Simulation summary

Nd₂Cu₂O₅ in No. 55 by DFT (r2SCAN) → separation of the two highest valence bands in the VBM spin channel 0.00 eV
CuCo(PO4)2 in P21/m by r²SCAN+U → separation of the two highest valence bands in the VBM spin channel 0.01 eV
Fr₂HgF₅ in No. 123 by DFT (r2SCAN) → separation of the two highest valence bands in the VBM spin channel 0.50 eV
MgMnSiO₄ in No. 62 by r²SCAN+U → separation of the two highest valence bands in the VBM spin channel 0.00 eV
Fe₃(PO₄)₂(OH)₃ in No. 60 by r²SCAN+U → separation of the two highest valence bands in the VBM spin channel 0.00 eV
NaBaNpBr6 in P-31c by r²SCAN+rVV10 → separation of the two highest valence bands in the VBM spin channel 0.00 eV, energy distance to the opposite-spin VBM 2.10 eV
CmBS₃ in No. 33 by DFT (r2SCAN) → separation of the two highest valence bands in the VBM spin channel 0.00 eV
Ba₂CuO₃ in No. 71 by DFT (r2SCAN) → separation of the two highest valence bands in the VBM spin channel 0.81 eV
(NH4)2NaFeF6 in Fm-3m by r²SCAN+U → separation of the two highest valence bands in the VBM spin channel 0.00 eV
NaMnBr₃ in No. 148 by r²SCAN+U+rVV10 → separation of the two highest valence bands in the VBM spin channel 0.00 eV
Ag₂PdAuBr₆ in No. 1 by r²SCAN+rVV10 → separation of the two highest valence bands in the VBM spin channel 0.31 eV
AgSeS₂O₈ in No. 12 by r²SCAN+rVV10 → separation of the two highest valence bands in the VBM spin channel 0.03 eV